Calculated properties

We ran DFT-PBEsol on tetragonal Cu2HgSiSe4 (I-42m) and found that its elastic stiffness constant C44 is 34.47 GPa, its ν_VRH is 0.339, its vL (polycrystal) is 4.034 km s⁻¹, its polycrystalline transverse sound velocity is 1.991 km s⁻¹ and its Debye temperature (elastic) is 237.3 K.
We ran r²SCAN+D3(BJ) on TiTe3 (P21/m) (at 4 GPa) and found that its minimum optical phonon frequency ω_min at the Γ point (imaginary modes negative) is 42.48 cm-1.
When cubic BaRaCaSeO6 (F-43m) is calculated with DFT-PBEsol, the ν_VRH is 0.254, the vL (polycrystal) is 5.587 km s⁻¹, the polycrystalline transverse sound velocity is 3.210 km s⁻¹ and the Debye temperature (elastic) is 441.1 K.
We ran B3PW91 on tetragonal silver cadmium indium selenide AgCd2InSe4 (I-42m) and found that its computed energy band gap is 1.43 eV.
When orthorhombic calcium bismuth oxide Ca4Bi6O13 (Amm2) is calculated with DFT-PBEsol, the volume is 16.0 A^3/atom.
When tetragonal NaHgSbTe4 (I-4) is calculated with hybrid DFT (HSE06), the E_form is -0.25 eV atom⁻¹.
We ran r²SCAN+D3(BJ)-ATM on monoclinic barium tin oxide BaSn2O3 (C2/c) (remark: doubtful) and found that its me* is 0.59 m_e.
We ran PET-OMat-S (machine-learned potential) on tetragonal HfGeO4 (I4_1/a) (ε_[100] = -1.2%, uniaxial) and found that its E(ε) − E(0) is 1.523 meV/atom and its σ_uniaxial (tensile > 0) is -3.775 GPa.
We ran rev-vdW-DF2 on SrHgIn2Ge (I4mm) (-2.4% biaxial strain in the (110) plane) and found that its volume is 27.1 A^3/atom.
When LiZrIrSn (F-43m) is calculated with DFT-PBEsol, the E_form is -0.80 eV atom⁻¹.
When orthorhombic zinc molybdenum nitride Zn3MoN4 (Pmn2_1) ((001) biaxial strain, ε = -3%) is calculated with DFT-PBEsol (remark: without LO-TO splitting), the top zone-centre optical mode is 855 cm-1.
We ran DFT (r2SCAN) on orthorhombic ZrHf3CN3 (Amm2) and found that its E_form is -1.75 eV atom⁻¹.
When orthorhombic strontium cadmium antimonide Sr2CdSb2 (Cmc2_1) (+1% strain along the [001] axis, no transverse cell relaxation) is calculated with DFT (r2SCAN) (remark: without LO-TO splitting), the top zone-centre optical mode is 150 cm-1.
We ran DFT (r2SCAN) on SrCu4Ag (F-43m) (on the lattice of SrPd4Ag) and found that its DOS within ~0.2 eV of EF is 0.487 states/eV per atom, its directionally averaged bare plasma frequency is 4.736 eV and its mean ρ0 × λ over crystal directions is 14.44 10⁻¹⁶ Ω m².
When trigonal Sc2CF2 (P-3m1) is calculated with rVV10, the elastic stiffness constant C33 is 57.73 GPa, the elastic stiffness constant C44 is 65.07 GPa, the ν_VRH is 0.207, the vL (polycrystal) is 6.590 km s⁻¹, the polycrystalline transverse sound velocity is 4.004 km s⁻¹ and the Debye temperature (elastic) is 565.6 K.
When tetragonal intermetallic MoPt2Zn (P4/mmm) (using the MoRh2Zn cell parameters) is calculated with hybrid DFT (HSE06), the computed energy band gap is 0.00 eV.